* SrZn2O3 (Immm, #71): SevenNet-0 (machine-learned potential) G_Hill 47.94 GPa, E_Hill 126.3 GPa, ν_VRH 0.317, isotropic aggregate VP 5.568 km/s, polycrystalline shear wave velocity 2.880 km/s, Debye temperature from elastic constants 410.8 K
* HgZn3S3Te (P3m1): Stillinger-Weber (force field) G_Hill 33.58 GPa, E_Hill 90.19 GPa, C11 161.9 GPa, C12 83.23 GPa, C13 63.82 GPa, C33 127.8 GPa
* Ga2TaNbO8 (Cm, #8): DFT (PBEsol) G_Hill 64.75 GPa, E_Hill 173.9 GPa, highest Gamma-point phonon wavenumber of the calculated cell 918.2 cm⁻¹, enthalpy of mixing ΔH_mix from the C2/m end members GaNbO4 and GaTaO4 0.150 meV/atom, ν_VRH 0.343, isotropic aggregate VP 6.715 km/s
* Ba4Zr3O10 (I4/mmm, #139): rigid-ion Morse (force field) G_Hill 73.86 GPa, E_Hill 188.8 GPa, C11 324.0 GPa, C12 68.05 GPa, C13 60.59 GPa, C33 258.7 GPa
* CsAlC2O6 (R-3, #148): DFT (PBEsol) G_Hill 32.34 GPa, E_Hill 82.82 GPa, C11 163.2 GPa, C12 27.64 GPa, C13 37.33 GPa, C33 71.65 GPa
* In3GaAs3Sb (Pm, #6): DFT (PBEsol) G_Hill 26.07 GPa, E_Hill 67.27 GPa, ν_VRH 0.290, Vickers hardness (empirical model) 3.936 GPa, isotropic aggregate VP 3.979 km/s, polycrystalline shear wave velocity 2.163 km/s
* NaSrSeCl (R3m): DFT (PBEsol) G_Hill 11.01 GPa, E_Hill 28.62 GPa, C11 51.15 GPa, C12 18.70 GPa, C13 14.10 GPa
* Mo2GaC (R3m, #160): PET-OMat-S (machine-learned potential) G_Hill 92.74 GPa, E_Hill 238.0 GPa, C11 279.0 GPa, C12 102.8 GPa, C13 148.1 GPa, C33 304.6 GPa
* TiSi3C4 (P3m1, #156): PET-OMAD-S (machine-learned potential) G_Hill 104.4 GPa, E_Hill 265.7 GPa, C11 392.1 GPa, C12 107.2 GPa, C13 81.94 GPa, C33 425.0 GPa
* BaSr2S3 (Immm): PET-OMat-S (machine-learned potential) G_Hill 28.82 GPa, E_Hill 71.38 GPa, ν_VRH 0.238, isotropic aggregate VP 4.704 km/s, polycrystalline shear wave velocity 2.757 km/s, Debye temperature from elastic constants 293.4 K
* SnGeSb2S5 (R3m, #160): rVV10 G_Hill 15.03 GPa, E_Hill 39.73 GPa, C11 72.71 GPa, C12 35.63 GPa, C13 25.05 GPa, C33 39.64 GPa
* RbClF2 (C2/m, #12): DFT (PBEsol) G_Hill 2.84 GPa, E_Hill 7.87 GPa, ν_VRH 0.386, isotropic aggregate VP 2.399 km/s, polycrystalline shear wave velocity 1.032 km/s
* Fr2Mn2Br5Cl (Amm2, #38): DFT (PBEsol) (remark: not the ground state) G_Hill 6.30 GPa, E_Hill 16.56 GPa, highest Gamma-point phonon wavenumber of the calculated cell 243.0 cm⁻¹, max. atomic spin moment ms 4.397 μB, enthalpy of mixing ΔH_mix from the P63/mmc end members FrMnCl3 and FrMnBr3 1.497 meV/atom, ν_VRH 0.314
* BiInO2S (P4mm): DFT-LDA G_Hill 29.57 GPa, E_Hill 80.59 GPa, C11 163.3 GPa, C12 94.30 GPa, C13 60.83 GPa
* Ba4Si3GeO12 (P1): hybrid DFT (HSE06) G_Hill 30.01 GPa, E_Hill 76.44 GPa, highest Gamma-point phonon wavenumber of the calculated cell 1031 cm⁻¹, enthalpy of mixing ΔH_mix from the P212121 end members BaSiO3 and BaGeO3 1.797 meV/atom, ν_VRH 0.274, isotropic aggregate VP 4.608 km/s
* Mg2CdZnS4 (I-42m, #121): PET-OMAD-S+D3(BJ) (machine-learned potential) G_Hill 18.98 GPa, E_Hill 51.95 GPa, C11 81.13 GPa, C12 59.66 GPa, C13 58.14 GPa, C33 78.06 GPa
* Al5P2As2Sb (I-4m2): PET-OMat-S (machine-learned potential) G_Hill 38.13 GPa, E_Hill 96.36 GPa, C11 126.5 GPa, C12 26.50 GPa, C13 50.55 GPa, C33 103.4 GPa
* Na2Al2S3Te (C2, #5): MACE-MPA-0 (machine-learned potential) G_Hill 11.73 GPa, E_Hill 31.25 GPa, ν_VRH 0.331, isotropic aggregate VP 4.198 km/s, polycrystalline shear wave velocity 2.108 km/s, Debye temperature from elastic constants 239.3 K
* Ca3S2BrCl (Cm, #8): DFT (r2SCAN) G_Hill 20.30 GPa, E_Hill 50.63 GPa, ν_VRH 0.247, isotropic aggregate VP 4.830 km/s, polycrystalline shear wave velocity 2.800 km/s
* TaIr2Cu (I4/mmm, #139): PET-OMat-S (machine-learned potential) G_Hill 96.66 GPa, E_Hill 257.4 GPa, C11 334.0 GPa, C12 185.6 GPa, C13 230.6 GPa, C33 339.5 GPa
* RuIrNiAl3 (P4mm, #99): SevenNet-l3i5 (machine-learned potential) G_Hill 59.64 GPa, E_Hill 162.6 GPa, C11 285.0 GPa, C12 166.1 GPa, C13 156.1 GPa, C33 263.9 GPa
* W2IrNi (P4/mmm, #123): PET-OMat-S (machine-learned potential) G_Hill 128.3 GPa, E_Hill 334.0 GPa, C11 362.9 GPa, C12 258.9 GPa, C13 212.9 GPa, C33 438.1 GPa
* LaZrNi2 (Amm2, #38): MACE-MPA-0 (machine-learned potential) G_Hill 23.17 GPa, E_Hill 62.47 GPa, ν_VRH 0.348, isotropic aggregate VP 3.682 km/s, polycrystalline shear wave velocity 1.778 km/s, Debye temperature from elastic constants 220.4 K
* Ba2ScTiO6 (Fm-3m, #225): PET-OMAD-S (machine-learned potential) G_Hill 81.78 GPa, E_Hill 206.3 GPa, C11 269.1 GPa, C12 81.38 GPa, C44 74.58 GPa, ν_VRH 0.261
* SrMg3Ge2 (Pn-3m, #224): DFT (r2SCAN) G_Hill 17.18 GPa, E_Hill 45.53 GPa, highest Gamma-point phonon wavenumber of the calculated cell 263.6 cm⁻¹, enthalpy of mixing ΔH_mix from the Fm-3m end members Mg2Ge and Sr2Ge 187.7 meV/atom, ν_VRH 0.325, isotropic aggregate VP 4.528 km/s
* CaCdSi2N4 (I-4, #82): SevenNet-0 (machine-learned potential) G_Hill 62.59 GPa, E_Hill 164.1 GPa, C11 283.2 GPa, C12 95.72 GPa, C13 125.8 GPa, C33 135.3 GPa
* LaAuGaAl2 (Imm2, #44): MACE-MPA-0 (machine-learned potential) G_Hill 41.23 GPa, E_Hill 105.9 GPa, ν_VRH 0.284, isotropic aggregate VP 4.337 km/s, polycrystalline shear wave velocity 2.380 km/s, Debye temperature from elastic constants 286.5 K
* Mg2Cd2BeTe5 (R3m, #160): PET-OMAD-S (machine-learned potential) G_Hill 13.77 GPa, E_Hill 37.04 GPa, C11 58.54 GPa, C12 29.78 GPa, C13 27.24 GPa, C33 74.32 GPa
* AgAuIn4 (P4/mmm, #123): PET-OMat-S (machine-learned potential) G_Hill 17.40 GPa, E_Hill 46.35 GPa, C11 70.07 GPa, C12 31.73 GPa, C13 36.44 GPa, C33 64.83 GPa
* Y3ScAg4 (Im-3m): PET-OMAD-S (machine-learned potential) G_Hill 27.81 GPa, E_Hill 73.84 GPa, highest Gamma-point phonon wavenumber of the calculated cell 167.2 cm⁻¹, enthalpy of mixing ΔH_mix from the Pm-3m end members YAg and ScAg 17.61 meV/atom, ν_VRH 0.328, isotropic aggregate VP 3.941 km/s
* MgCd3Se4 (P-43m, #215): DFT (PBEsol) G_Hill 15.15 GPa, E_Hill 41.34 GPa, C11 62.20 GPa, C12 45.05 GPa, C44 22.18 GPa
* RaMg2S2O (Immm, #71): PET-MAD-S 1.6 (machine-learned potential) G_Hill 33.24 GPa, E_Hill 86.35 GPa, ν_VRH 0.299, isotropic aggregate VP 5.002 km/s, polycrystalline shear wave velocity 2.678 km/s, Debye temperature from elastic constants 321.8 K